{"compound": "a-SiO₂ with a surface OH coverage of 4.1 per nm²", "system": "(cyclopentadienyl)tris(dimethylamido)hafnium adsorbed on a full inhibitor layer of trimethoxy(propyl)silane (bound by Si(nPr)(OMe)3 + H* → SiC5H13O2* + CH4O; 2.8 per nm²), 1.45 nm² supercell", "method": "transition-state theory on HSE06-D3(BJ)//r²SCAN+rVV10", "remark": "not checked against measurements; one patch of a glass that a learned potential made; the slab has a lower form; with estimated vibrations", "log10 of the rate constant of molecular desorption in s⁻¹ (150 °C)": 11.9}
{"compound": "(0001) surface of β-Si₃N₄ bearing 6.0 chlorine atoms and 6.0 NH groups per square nanometer", "system": "butanethiol adsorbed, 1.50 nm² supercell", "method": "transition-state theory on ωB97M-V//r²SCAN+rVV10", "remark": "not checked against measurements", "log10 of the rate constant of molecular desorption in s⁻¹ (150 °C)": 12.7}